Calculated properties

compound & space group & system & method & remark & result \\
\hline
zincblende GeSi & - & H(i)–C(Si), chemically ordered alloy, total spin moment of 0 μ_B in the +1 charge state and 1 μ_B in the 0 charge state & DD-r2SCAN & the same atoms are lower as another defect; such values missed their lab check & emission linewidth at 0 K for electron capture by the +1 charge state 0.09 eV \\
rutile TiO2 & P42/mnm & Ru on Ti's site, net spin 3 μB at charge +1 and 2 μB at charge 0, in a metastable form at charge +1 & HSE & depends on the cell's size; such values missed their lab check & emission linewidth at 0 K for electron capture by the +1 charge state 0.49 eV \\
zincblende GaP & F-43m, No. 216 & Rh(Ga) defect, net spin moment: 1 μB for charge +1, 0 μB for charge 0 & HSE & the spin is unsure; a lower electronic state was found; such values missed their lab check & spectral width of the emission at T = 0 K (h⁺ capture, initial q = 0) 0.15 eV \\
quartz (O2Si) & P3_221, No. 154 & F(O)–C(O), net spin moment: 1 μB for charge 0, 0 μB for charge -1 & HSE & such values missed their lab check & emission linewidth at 0 K for electron capture by the 0 charge state 0.69 eV; spectral width of the emission at T = 0 K (h⁺ capture, initial q = -1) 0.69 eV \\
A-La2O3 & - & Co(La) defect, net spin moment: 4 μB for charge 0, 3 μB for charge -1 & r²SCAN & such values missed their lab check & emission linewidth at 0 K for electron capture by the 0 charge state 0.50 eV \\
4H-CSi & - & N(i)–N(C), quasi-cubic C site, spin moment 0 μB in charge state +2 and 1 μB in charge state +1 & DD-r2SCAN & the pair isn't bound at some charges; such values missed their lab check & emission linewidth at 0 K for electron capture by the +2 charge state 0.48 eV \\
baddeleyite (O2Zr) & - & Ag(Zr) defect, net spin moment: 1 μB for charge -2, 0 μB for charge -3 & DD-r2SCAN & the host also self-traps holes; such values missed their lab check & spectral width of the emission at T = 0 K (h⁺ capture, initial q = -3) 0.43 eV \\
zinc-blende AlAs & F-43m & vacancy of As, net spin 1 μB at charge 0 and 0 μB at charge -1 & DD-r2SCAN & one charge is never the lowest (negative U); such values missed their lab check & emission linewidth at 0 K for electron capture by the 0 charge state 0.23 eV; spectral width of the emission at T = 0 K (h⁺ capture, initial q = -1) 0.22 eV \\
rutile GeO2 & - & Mo(Ge) defect, net spin moment: 1 μB for charge +1, 2 μB for charge 0 & DD-r2SCAN & such values missed their lab check & emission linewidth at 0 K for electron capture by the +1 charge state 0.65 eV; spectral width of the emission at T = 0 K (h⁺ capture, initial q = 0) 0.64 eV \\
beta-Si3N4 & P63/m & Ge on Si's site next to interstitial H, net spin 1 μB at charge -2 and 0 μB at charge -3, in a metastable form at charge -2 & HISS & it has rearranged away from the named sites; one charge is never the lowest (negative U); the pair isn't bound at some charges; such values missed their lab check & spectral width of the emission at T = 0 K (h⁺ capture, initial q = -3) 0.56 eV \\
beta-Ga2O3 & C2/m & Be on Ga's site, on the Ga site with 4 O neighbours at a mean 1.84 Å, net spin 2 μB at charge +1 and 1 μB at charge 0 & HISS & the same atoms are lower as another defect; such values missed their lab check & emission linewidth at 0 K for electron capture by the +1 charge state 0.60 eV \\
bixbyite In2O3 & Ia-3 & F on O's site next to a vacancy of In, on the In site with 6 O neighbours at a mean 2.19 Å, net spin 1 μB at charge +1 and 0 μB at charge 0 & HISS & one charge is never the lowest (negative U); the host also self-traps holes; such values missed their lab check & spectral width of the emission at T = 0 K (h⁺ capture, initial q = 0) 0.55 eV \\
C & Fd-3m & N on C's site next to a vacancy of C, net spin 0 μB at charge +1 and 1 μB at charge 0 & HISS & may be a broken-symmetry spin state; such values missed their lab check & emission linewidth at 0 K for electron capture by the +1 charge state 0.28 eV; spectral width of the emission at T = 0 K (h⁺ capture, initial q = 0) 0.25 eV \\
bixbyite O3Y2 & - & N(O) defect, net spin moment: 1 μB for charge +2, 0 μB for charge +1 & HISS & one charge is never the lowest (negative U); the spin is unsure; such values missed their lab check & emission linewidth at 0 K for electron capture by the +2 charge state 0.60 eV \\
wurtzite GaN & P6_3mc, No. 186 & Mg(Ga)–Be(Ga), net spin moment: 1 μB for charge +1, 0 μB for charge 0 & HISS & one charge is never the lowest (negative U); the spin is unsure; such values missed their lab check & emission linewidth at 0 K for electron capture by the +1 charge state 0.60 eV \\
diamond cubic Si & - & S(Si)–Ge(Si), net spin moment: 1 μB for charge +1, 0 μB for charge 0 & HISS & such values missed their lab check & emission linewidth at 0 K for electron capture by the +1 charge state 0.06 eV; spectral width of the emission at T = 0 K (h⁺ capture, initial q = 0) 0.07 eV \\
monoclinic HfO2 & P2_1/c, No. 14 & H(i)–Ti(Hf), N↑ − N↓ equivalent to 0 μB at q = +1 and 1 μB at q = 0, higher-lying local minimum at q = +1 & HSE & such values missed their lab check & emission linewidth at 0 K for electron capture by the +1 charge state 0.58 eV \\
wurtzite AlN & - & V(N)–Ge(Al), net spin moment: 0 μB for charge -2, 1 μB for charge -3 & DD-r2SCAN & such values missed their lab check & spectral width of the emission at T = 0 K (h⁺ capture, initial q = -3) 0.45 eV \\
wurtzite ZnO & P63mc & Ru on Zn's site, net spin 1 μB at charge +3 and 0 μB at charge +2 & DD-r2SCAN & such values missed their lab check & emission linewidth at 0 K for electron capture by the +3 charge state 0.45 eV \\
antiferrodistortive O3SrTi & - & Ru(Ti) defect, net spin moment: 3 μB for charge +1, 2 μB for charge 0 & DD-r2SCAN & depends on the cell's size; may include a distortion of the host itself; such values missed their lab check & spectral width of the emission at T = 0 K (h⁺ capture, initial q = 0) 0.54 eV \\
α-Al2O3 & - & H(i)–F(O), N↑ − N↓ equivalent to 1 μB at q = -1 and 0 μB at q = -2, higher-lying local minimum at q = -1 & HSE & one charge is never the lowest (negative U); it has rearranged away from the named sites; such values missed their lab check & spectral width of the emission at T = 0 K (h⁺ capture, initial q = -2) 0.77 eV \\
c-BN & - & H(i) defect, net spin moment: 0 μB for charge +1, 1 μB for charge 0 & r²SCAN & such values missed their lab check & spectral width of the emission at T = 0 K (h⁺ capture, initial q = 0) 0.57 eV \\
cubic SZn & - & Ti(Zn) defect, net spin moment: 1 μB for charge +1, 2 μB for charge 0 & HISS & such values missed their lab check & emission linewidth at 0 K for electron capture by the +1 charge state 0.29 eV; spectral width of the emission at T = 0 K (h⁺ capture, initial q = 0) 0.29 eV \\